Computed values

Calculations on a (V_S + 2H) defect near the interface of amorphous HfO₂ with a MoS₂ monolayer (1.5 Å from interface 1, on the MoS₂ monolayer side) with r2SCAN+rVV10 (remark: one site in one model; one charge is only metastable; its depth differs with its charge; the same calculation in HSE06 missed its lab check) yield an E(0/-1) − E_v, 1L-MoS₂ of 2.09 eV and an E(-1/-2) − E_v, 1L-MoS₂ of 2.25 eV.
Calculations on V_O near the a-Al₂O₃/1L-MoS₂ interface (distance to interface 2 = 3.8 Å, in a-Al₂O₃, Al coordination number 3) with TASK (remark: one site in one model; one charge is only metastable; not converged with the cell's size; the same calculation in HSE06 missed its lab check) yield an E(+1/0) − E_v, 1L-MoS₂ of 2.40 eV.
With TASK, we obtain for V_O near the a-SiO₂/1L-MoS₂ interface (distance to interface 2 = 5.5 Å, in a-SiO₂, Si coordination number 2) (remark: one site in one model; one charge is only metastable; the same calculation in HSE06 missed its lab check) an E(+1/0) − E_v, 1L-MoS₂ of -1.74 eV.